Simulation summary

harmonic transition-state theory on optB88-vdW//rev-vdW-DF2 predicts that the formation of ring-opened SiN(CH2CH(CH3)(O))(CH3)2* from cyclo[CH(CH3)CH2N(CH3)2SiO]* on Ni(111) (remark: the same calculation in rev-vdW-DF2 missed its lab check on barriers) has a log10(k_f/s⁻¹) at 200 °C of -1.7, a log10(k_f/s⁻¹) at 300 °C of 0.7, a log10(k_f/s⁻¹) at 400 °C of 2.4 and a lg(k_rev/s⁻¹) at 300 °C of 10.3.